Simulation summary

formula; symmetry; case; theory; remark; result
Sc2MnS4; I4_1/amd, tetragonal; substitutional indium on the scandium site, substituted fraction x = 1/8; PBEsol+DMFT; not the ground state; "largest long-lived d-shell local moment in the paramagnetic state 4.704 μ_B; largest instantaneous d-shell magnetic moment 4.736 μ_B"
ordered WS1.5Se0.5; P2_1/m, monoclinic; isolated sheet, 1 layer thick; rSCAN; doubtful; E_vac − E_CBM 4.11 eV
(100)-oriented Mg2Sn5 surface; P4/mbm, tetragonal; 10.4 Å thick; WC; doubtful: it includes the strain energy of another functional's geometry; E_surf 0.53 J/m^2
CdZn3O4; I-42m; (100) surface, 4.7 Å film; SevenNet-l3i5 (machine-learned potential); -; E_surf 1.62 J/m^2
LiNb2O4; Pnnm; -; DFT-LDA; -; density of electronic states g(E) within roughly 0.4 eV on either side of the Fermi level 0.488 states/eV per atom
VAl4O7; Cmcm, orthorhombic; neutral missing oxygen atom (site 3 of 3), periodic cell with 24 atoms; PBEsol+DMFT; -; "largest long-lived d-shell local moment in the paramagnetic state 2.960 μ_B; largest instantaneous d-shell magnetic moment 3.015 μ_B"
BiMnSe3; P2_1/m, monoclinic; -; GGA-PBEsol; -; bulk elastic modulus 41 GPa
TaPd2Cu; P4/mmm, tetragonal; -; r2SCAN+SOC; -; average volume per atom 14.7 A^3/atom
BaAuGe; P213; -; r2SCAN meta-GGA; -; lattice parameter a 6.940 Å
(010)-oriented Ta5Sn surface; Cmmm, orthorhombic; 13.7 Å thick; HSE06 hybrid DFT; -; density of electronic states g(E) within roughly 0.2 eV on either side of the Fermi level 0.620 states/eV per atom
Ta4W5; P-3m1, trigonal; -; r2SCAN meta-GGA; -; average volume per atom 16.7 A^3/atom
ordered Li2Sn0.5Si0.5S3; P1, triclinic; -; B3LYP; -; theoretical band gap Eg 3.92 eV
ordered Ba0.5Sr0.5Ni2Zn3; Amm2, orthorhombic; -; TM; doubtful: it includes the strain energy of another functional's geometry; formation energy from the elements -0.18 eV per atom
ordered Mg0.5Cd0.5Se0.25Te0.75; R3m, rhombohedral; substitutional vanadium on the cadmium site (next to 4 Te), substituted fraction x = 1/8; r2SCAN meta-GGA; doubtful: the run may have ended in a false, metastable or unconverged electronic or spin state; energy of substitution 1.03 eV
ScPdNiGa; F-43m; Hf substituting for Sc, 1 in 8; TASK; -; density of electronic states g(E) within roughly 0.4 eV on either side of the Fermi level 0.518 states/eV per atom
Ta7Ir; Pm-3; neutral Ta-on-Ir antisite, 32-atom cell, Ir-rich; GGA-PBEsol; -; formation enthalpy 2.53 eV
Hf5ZrSn2Ge; Amm2, orthorhombic; -; SevenNet-0 (machine-learned potential); -; "G_VRH 22.09 GPa; modulus of elasticity (Hill average) 62.09 GPa; largest normal-mode wavenumber at the simulation cell's Brillouin-zone center 225.5 cm⁻¹; energy of mixing ΔE_mix (reference states: Hf6Sn2Ge and Zr6Sn2Ge, both in space group P-62m) 6.955 meV per atom; isotropic Poisson ratio (VRH) 0.406; longitudinal acoustic velocity (polycrystalline average) 3.549 km s⁻¹"
Ag7AuAlGeSb; Cm, monoclinic; -; r2SCAN meta-GGA; -; "mean interatomic distance between aluminum and its 12 nearest neighbouring atoms 2.881 Å; mean interatomic distance between germanium and its 12 nearest neighbouring atoms 2.906 Å"
TiPdNiSn; F-43m; neutral Pd vacancy, 32-atom cell, from the pure elements; MS-PBEl; doubtful: it includes the strain energy of another functional's geometry; formation enthalpy 1.05 eV
Sr2N2Cl; C2/c, monoclinic; -; SG4; -; density of electronic states g(E) within roughly 0.4 eV on either side of the Fermi level 0.400 states/eV per atom
Zn2SiF8; C2/m, monoclinic; -; r2SCAN meta-GGA; -; average volume per atom 10.8 A^3/atom
RhAsSe; P2_13, cubic; -; r2SCAN+D3(BJ)+SOC; -; average volume per atom 17.5 A^3/atom
Ru2GeSi; Fm-3m; (110) surface, 8.4 Å film; r2SCAN+SOC; -; E_surf 1.48 J/m^2
CrMnSe4; -; sheet; r2SCAN+rVV10; -; vacuum work function 5.93 eV
Ti4O5; I4/m, tetragonal; substitutional bromine on the oxygen site (4-fold site), substituted fraction x = 1/20; DFT-LDA; -; density of electronic states g(E) within roughly 0.4 eV on either side of the Fermi level 0.438 states/eV per atom
Pd4Ni; -; (001) film, about 9 Å thick ({100} on the underlying cubic axes); r2SCAN meta-GGA; -; "density of electronic states g(E) within roughly 0.2 eV on either side of the Fermi level 1.064 states/eV per atom; spin polarization near the Fermi level -46.64 %; largest single-site spin moment (m_max) 1.052 μ_B"
WInO4; Cmmm, orthorhombic; -; HSEsol; -; theoretical band gap Eg 0.00 eV
Y2IrPt3Al4; P-4m2, tetragonal; neutral missing yttrium atom, periodic cell with 40 atoms; DFT-LDA; -; density of electronic states g(E) within roughly 0.4 eV on either side of the Fermi level 0.541 states/eV per atom
PbTe3; P4/nmm, tetragonal; substitutional phosphorus on the tellurium site (next to 6 Te), substituted fraction x = 1/24; DFT-LDA; doubtful; density of electronic states g(E) within roughly 0.4 eV on either side of the Fermi level 0.429 states/eV per atom
In4Ga2N5As; P1, triclinic; -; r2SCAN meta-GGA; -; "lattice parameter a 3.481 Å; unit-cell parameter b 5.873 Å; cell parameter along the c axis 9.443 Å"
AgIn3Sb2Te2; P-4m2; Cd substituting for In (next to 2 Sb and 2 Te), 1 in 12; DFT-LDA; doubtful: it includes the strain energy of another functional's geometry; energy of substitution 0.31 eV
TiTaV2O6; R3, rhombohedral; neutral vanadium on the titanium site, periodic cell with 40 atoms; r2SCAN meta-GGA; -; "mean outward displacement of first-shell atoms from the defect site 0.023 Å; maximum host-atom displacement Δr_max 0.046 Å"